Computed values

Tl₂SbBi (I4̄2d) by GGA-PBEsol (remark: without LO-TO splitting) => top zone-centre optical mode 140 cm⁻¹